Calculated properties

## a-InGaZnO4 (low density, 5.53 g/cc), O atom (bonded to 1 Ga and 2 Zn; to 1 In, 1 Ga and 2 Zn without the defect; 2.61 Å from the defect) at an O vacancy holding one H (charge -1; as H on metal; the missing O was bonded to 1 Ga and 2 Zn; nearest metals Ga at 1.8 Å, Zn at 2.1 Å, Zn at 2.6 Å, In at 2.9 Å and Ga at 3.1 Å)
LAK on r2SCAN geometries results
remark: such values missed their lab check; a learned potential made the glass; the structure isn't a minimum in HSE06; it may ionize in a larger cell; metals trap two of the electrons, and in HSE06 such forms are almost never as stable as charge +1; includes a lasting rearrangement of the glass
electric quadrupole coupling constant C_Q of the O-17 nucleus: 4.02 MHz